Simulation summary

compound & system & method & remark & result \\
\hline
interstitial O near the interface of amorphous SiO2 on amorphous InGaZnO4 & 0.4 Å into the amorphous InGaZnO4 from interface 2, bonded to 1 O + 1 Si at charge +1, bonded to 1 Si + 1 Zn at charge -2 & TASK & one site in one model; the defect moves or rebonds away from this site; not converged with the cell's size; the same calculation in HSE06 missed its lab check & disproportionation energy U_eff for 2 D^q → D^(q+1) + D^(q−1), q = -1 -0.16 eV \\
N on O's site in amorphous In-Ga-Zn oxide (In:Ga:Zn = 1:3:2) & at an O site originally bonded to Ga at 1.89 Å, Zn at 1.99 Å, Zn at 1.99 Å, Zn at 2.00 Å & hybrid DFT (HSE06) & a learned potential made the glass; not checked against measurements, and a related check on crystals missed; a single hole may be bound too weakly; one site in one model & effective Hubbard correlation energy U of the defect -0.57 eV \\
an interstitial O2 molecule in amorphous Ga-Zn oxide (Ga:Zn = 2:1) & at a site beside a void where it rests at charge 0 as a triplet O2 molecule, with O bonded to no metal, and O bonded to Zn at 2.49 Å & HSE06 (relaxed in HSE06) & a learned potential made the glass; not checked against measurements, and a related check on crystals missed; one site in one model & effective Hubbard correlation energy U of the defect 0.22 eV \\
substitutional nitrogen impurity (N_O) in amorphous In-Ga-Zn-O of composition In:Ga:Zn = 2:1:3 & at an O site originally bonded to In at 2.05 Å, Zn at 2.16 Å, In at 2.28 Å, In at 2.29 Å & DFT (r2SCAN) & a learned potential made the glass; not checked against measurements, and a related check on crystals missed; a single hole may be bound too weakly; one site in one model & effective Hubbard correlation energy U of the defect 0.03 eV \\
H_i near the interface of Al$_{0.5}$Ga$_{0.5}$N grown pseudomorphically on GaN(0001) & 2.4 Å into the Al0.5Ga0.5N from interface 1, the Ga face, (0001), of GaN against Al0.5Ga0.5N, bonded to 1 N at charge +1, bonded to 2 Al + 1 Ga at charge -1 & TASK & one site in one model; its depth differs with its charge; the same calculation in HSE06 missed its lab check & disproportionation energy U_eff for 2 D^q → D^(q+1) + D^(q−1), q = 0 -1.99 eV \\
Hf-site Ti near the a-HfO$_{2}$/a-SiO$_{2}$ interface & 0.4 Å into the amorphous HfO2 from interface 2, at a site bonded to 7 O & DFT (r2SCAN) & one site in one model; not converged with the cell's size; the same calculation in HSE06 missed its lab check & disproportionation energy U_eff for 2 D^q → D^(q+1) + D^(q−1), q = -1 1.22 eV \\
interstitial O in amorphous InGaZnO4 & at a site where it rests at charge 0 as a peroxide ion, with O bonded to Ga at 1.94 Å, Ga at 2.32 Å, and O bonded to Ga at 1.89 Å, Zn at 2.27 Å, Zn at 2.36 Å & HISS & a learned potential made the glass; not checked against measurements, and a related check on crystals missed; a single hole may be bound too weakly; one site in one model & effective Hubbard correlation energy U of the defect -1.42 eV \\
an N vacancy near the interface of Al2O3 on Al0.25Ga0.75N(0001) & 1.5 Å into the Al0.25Ga0.75N from interface 1, the Ga face, (0001), of Al0.25Ga0.75N against Al2O3, at a site bonded to 1 Al + 3 Ga & hybrid DFT (HSE06) & one site in one model; the defect moves or rebonds away from this site; not converged with the cell's size; this method missed its lab check & disproportionation energy U_eff for 2 D^q → D^(q+1) + D^(q−1), q = +2 -0.10 eV; disproportionation energy U_eff for 2 D^q → D^(q+1) + D^(q−1), q = +1 2.60 eV \\
Ge dangling bond with two Ge and one Si back-bond near the SiO$_{2}$/Si$_{0.25}$Ge$_{0.75}$(001) interface, the Si$_{0.25}$Ge$_{0.75}$ relaxed & 0.5 Å into the Si0.25Ge0.75 from interface 2 & TASK & one site in one model; the same calculation in HSE06 failed its lab check on Si and SiC & disproportionation energy U_eff for 2 D^q → D^(q+1) + D^(q−1), q = 0 0.76 eV \\
nitrogen incorporated in place of oxygen in an amorphous In-Zn-O network (In-to-Zn ratio of 1 to 1) & at an O site originally bonded to In at 2.08 Å, In at 2.09 Å, In at 2.26 Å, In at 2.33 Å & DFT (r2SCAN) & a learned potential made the glass; not checked against measurements, and a related check on crystals missed; a single hole may be bound too weakly; one site in one model; includes a lasting rearrangement of the glass & effective Hubbard correlation energy U of the defect 0.19 eV \\
N on O's site in amorphous In-Ga-Zn oxide (In:Ga:Zn = 2:2:1) & at an O site originally bonded to Ga at 1.83 Å, Ga at 1.87 Å, In at 2.19 Å & HISS & a learned potential made the glass; not checked against measurements, and a related check on crystals missed; a single hole may be bound too weakly; one site in one model & effective Hubbard correlation energy U of the defect 0.57 eV \\
N_O defect in amorphous Ga$_{2}$O$_{3}$ & at an O site originally bonded to Ga at 1.86 Å, Ga at 1.94 Å, Ga at 2.05 Å, Ga at 2.08 Å & hybrid DFT (HSE06) & a learned potential made the glass; not checked against measurements, and a related check on crystals missed; a single hole may be bound too weakly; one site in one model & effective Hubbard correlation energy U of the defect -0.55 eV \\
N on O's site in amorphous In-Ga-Zn oxide (In:Ga:Zn = 1:2:1) & at an O site originally bonded to Ga at 1.84 Å, Ga at 1.93 Å, In at 2.10 Å, Zn at 2.30 Å & hybrid DFT (HSE06) & a learned potential made the glass; not checked against measurements, and a related check on crystals missed; a single hole may be bound too weakly; one site in one model & effective Hubbard correlation energy U of the defect -1.18 eV \\
nitrogen incorporated in place of oxygen in an amorphous Ga-Zn-O network (Ga-to-Zn ratio of 1 to 1) & at an O site originally bonded to Ga at 1.83 Å, Zn at 1.97 Å, Zn at 2.07 Å, Zn at 2.31 Å & DD-PBE0 & a learned potential made the glass; not checked against measurements, and a related check on crystals missed; a single hole may be bound too weakly; one site in one model & effective Hubbard correlation energy U of the defect 0.33 eV \\
a Si vacancy near the interface of SiO2 on the polar faces of 4H-SiC & 3.8 Å into the 4H-SiC from interface 2, the C face, (000-1), of 4H-SiC against SiO2, at a site bonded to 4 C & hybrid DFT (HSE06) & one site in one model; this method missed its lab check & disproportionation energy U_eff for 2 D^q → D^(q+1) + D^(q−1), q = -2 0.49 eV; disproportionation energy U_eff for 2 D^q → D^(q+1) + D^(q−1), q = -3 0.52 eV \\
nitrogen incorporated in place of oxygen in an amorphous In-Ga-O network (In-to-Ga ratio of 3 to 1) & at an O site originally bonded to Ga at 1.91 Å, In at 2.20 Å, In at 2.21 Å, In at 2.33 Å & HSE06 (relaxed in HSE06) & a learned potential made the glass; not checked against measurements, and a related check on crystals missed; one site in one model & effective Hubbard correlation energy U of the defect -1.26 eV \\
near-interface V_O at the 4H-SiC(0001)/Al$_{2}$O$_{3}$ interface & 2.2 Å into the amorphous Al2O3 from interface 2, the C face, (000-1), of 4H-SiC against Al2O3, at a site bonded to 3 Al & DFT (r2SCAN) & one site in one model; includes a wider rearrangement of the stack; not converged with the cell's size; a lower structure may be missing; the same calculation in HSE06 missed its lab check & disproportionation energy U_eff for 2 D^q → D^(q+1) + D^(q−1), q = +1 0.07 eV \\
a-HfO$_{2}$/a-Al$_{2}$O$_{3}$ interface with a nearby oxygen vacancy & 1.9 Å into the amorphous Al2O3 from interface 2, at a site bonded to 3 Al + 1 Hf & hybrid DFT (HSE06) & one site in one model; a nearby site is lower; a lower state of another sort isn't counted; not converged with the cell's size; a lower structure may be missing; this method missed its lab check & disproportionation energy U_eff for 2 D^q → D^(q+1) + D^(q−1), q = +1 -1.40 eV \\
an N vacancy near the interface of Si3N4 on Si(001) & 0.1 Å into the Si from interface 1, at a site bonded to 3 Si & TASK & one site in one model; the same calculation in HSE06 missed its lab check & disproportionation energy U_eff for 2 D^q → D^(q+1) + D^(q−1), q = 0 0.43 eV \\
interstitial H near the interface of pseudomorphic Ge on Si(001) & 2.7 Å into the Si from interface 1, bonded to 1 Ge + 1 Si at charge +1, bonded to 1 Si at charge -1 & TASK & one site in one model; its depth differs with its charge; the same calculation in HSE06 missed its lab check & disproportionation energy U_eff for 2 D^q → D^(q+1) + D^(q−1), q = 0 -0.44 eV \\
V_O near the a-SiO$_{2}$/1L-MoS$_{2}$ interface & 1.8 Å into the amorphous SiO2 from interface 1, at a site bonded to 2 Si & TASK & one site in one model; includes a wider rearrangement of the stack; not converged with the cell's size; the same calculation in HSE06 missed its lab check & disproportionation energy U_eff for 2 D^q → D^(q+1) + D^(q−1), q = +1 -1.20 eV \\
substitutional nitrogen impurity (N_O) in amorphous In-Ga-Zn-O of composition In:Ga:Zn = 2:1:2 & at an O site originally bonded to Ga at 1.80 Å, Zn at 1.96 Å, In at 2.10 Å & HISS & a learned potential made the glass; not checked against measurements, and a related check on crystals missed; a single hole may be bound too weakly; one site in one model & effective Hubbard correlation energy U of the defect 1.09 eV \\
molecular O$_{2}$ trapped interstitially in an amorphous In/Ga/Zn oxide, In:Ga:Zn = 1:3:6 & at a site beside a void where it rests at charge 0 as a triplet O2 molecule, with O bonded to no metal, and O bonded to no metal & HISS & a learned potential made the glass; not checked against measurements, and a related check on crystals missed; one site in one model; includes a lasting rearrangement of the glass & effective Hubbard correlation energy U of the defect -0.60 eV \\
interstitial H near the interface of orthorhombic Hf0.5Zr0.5O2(100) on amorphous SiO2 & 2.8 Å into the amorphous SiO2 from interface 2, bonded to 1 O at charge +1, bonded to 1 Si + 1 Zr at charge -1 & TASK & one site in one model; its depth differs with its charge; the same calculation in HSE06 missed its lab check & disproportionation energy U_eff for 2 D^q → D^(q+1) + D^(q−1), q = 0 -2.22 eV \\